CuPt-ordered InGaSb2, (0001) in-plane biaxial strain of +1.5% | DFT-r2SCAN | lowest optical phonon at the zone centre (negative if imaginary): 40.65 cm⁻¹
LuScSi2O7 in C2, monoclinic, (001) in-plane biaxial strain of -3% | DFT-PBEsol | mean electron effective mass: 2.10 m_e
Mo5Ag in P2/m, monoclinic | DFT-PBE | calculated band gap: 0.00 eV
SrLi4CTe in R3m, rhombohedral, under an applied pressure of 6 GPa | r²SCANh | calculated band gap: 0.68 eV